* Co3AlS4 (I-42m, #121): PBEsol magnetic moment 0.1 μB per atom
* CoAu2Sn2 (P3m1, #156): HSEsol mean atomic volume 19 Å^3/atom